Simulation summary

compound & space group & case & theory & remark & result \\
\hline
TaMoN & R3m & (11-20) surface, 7.4 Å film & HSE06 & - & computed band-gap energy 0.00 eV \\
Y2GaTe & C2/c, #15 & substitutional Si on the Ga site, site fraction 1/10 & r²SCAN+SOC & - & density of states N(E) averaged over approximately E_F ± 0.4 eV 0.531 states/eV per atom \\
SrAu2Zn2 & I4/mmm & (100) surface, 8.4 Å film & OFR2 & doubtful & density of states N(E) averaged over approximately E_F ± 0.2 eV 0.424 states/eV per atom \\
ordered ZnSiAs1.5Sb0.5 & C2, #5 & - & r2SCAN & - & cell length a 12.49 Å; lattice constant b 5.717 Å; c 5.743 Å \\
ordered Mg0.5Cd0.5S & P-4m2, #115 & (100) surface, film thickness 14.2 Å & r²SCAN+D4 & - & surface energy γ 0.66 J m⁻² \\
D022 NbAl3 & - & substitutional Be on the Al site (site 1 of 2), 16.7% Be-doped & LDA & - & density of states N(E) averaged over approximately E_F ± 0.4 eV 0.321 states/eV per atom \\
Cu11Ga3 & Pm, #6 & substitutional In on the Ga site (site 1 of 2), site fraction 1/6 & HSEsol & - & density of states N(E) averaged over approximately E_F ± 0.4 eV 0.232 states/eV per atom \\
CaMg2Cu2 & Cmc21 & (110) surface, 8.1 Å film & HSE06 & - & WF 3.45 eV \\
Janus SnSSe & - & isolated sheet, 5 ML & LDA & - & electron band mass 0.34 m₀ \\
CoPt2Al4 & R-3m & - & PBEsol & - & computed band-gap energy 0.00 eV \\
LaScP2 & R-3m, #166 & (11-20) surface, film thickness 11.9 Å & r2SCAN & - & density of states N(E) averaged over approximately E_F ± 0.2 eV 0.182 states/eV per atom \\
MnAl & Pm-3m, #221 & (110) surface, film thickness 10.3 Å & r²SCAN+rVV10 & - & surface energy γ 1.71 J m⁻² \\
Ta2Mo & I4/mmm, #139 & (110) surface, film thickness 4.5 Å & PBEsol & - & WF 4.63 eV \\
C15 LaAl2 & - & substitutional Pb on the Al site, site fraction 1/32 & HSE06 & doubtful: it includes the strain energy of another functional's geometry & substitution energy 0.28 eV \\
W2TiMoTe8 & P-6m2, #187 & neutral O interstitial, 36 atoms per supercell, pure elements as reference & r2SCAN & doubtful: it includes the strain energy of another functional's geometry & defect formation energy -1.09 eV \\
K5AuO2Te & P4/mmm, #123 & - & HSE06 & - & computed band-gap energy 2.47 eV \\
Mg2InAl3O8 & C2/m & Co substituting for Al (4-fold site), 1 in 6 & PBE0 & doubtful & computed maximum gap around the Fermi energy 3.599 eV \\
NaC & Immm, #71 & (010) surface, film thickness 13.5 Å & HSE06 & - & surface energy γ 0.53 J m⁻² \\
ordered Pb2SnSe0.5Te2.5 & P3m1, #156 & substitutional In on the Sn site (next to 3 Se and 3 Te), site fraction 1/6 & PBEsol & doubtful: the moment doesn't fit the electron count, so bands are partly filled on this k-mesh & net spin magnetic moment per cell 0.644 μB; largest on-site spin moment 0.109 μB \\
YNi3Tl2 & Cmmm, #65 & - & PET-OMat-S (machine-learned potential) & - & mean atomic volume 18.2 Å3/atom \\
Zn2CdHg4STe6 & Cm, #8 & - & PET-MAD-S 1.6 (machine-learned potential) & - & ΔH_f -0.37 eV atom⁻¹ \\
Hf2Ta2WC5 & R-3m, #166 & neutral W vacancy defect, 40 atoms per supercell, pure elements as reference & r2SCAN & - & defect formation energy 1.49 eV \\
CoPTe & Pmn21 & - & HSE06 & doubtful: the average over energy may be far from the value at the Fermi level itself, and can even change the other way & density of states N(E) averaged over approximately E_F ± 0.4 eV 0.107 states/eV per atom \\
Mn6FeCo5 & Immm, #71 & (001) surface, film thickness 17.8 Å & vdW-DF-C09 & - & density of states N(E) averaged over approximately E_F ± 0.2 eV 1.043 states/eV per atom; near-E_F spin polarization 54.58 %; largest on-site spin moment 3.202 μB \\